First-principles data

formula, system, functional, remark, a_iso(¹⁴N) [MHz], ¹⁴N anisotropic hyperfine constant b (A∥ = a + 2b) [MHz]
wurtzite AlN, "Zn dopant on an Al site paired with a Zn dopant on an Al site, charge +1, spin 3/2, about Cs symmetry, nucleus: N with 3 Al at 1.87 to 1.91 Å and 1 Zn at 1.98 Å, 3.26 Å from the atom with the most spin, mean of 2 alike", r²SCAN on HSE06 geometries, in a test radical the isotropic part was over 25% off the all-electron value, 4.86, 3.45